Calculated properties

## MgAgGaTe3 in #8
M05-2X results
calculated minimum direct band gap: 3.613 eV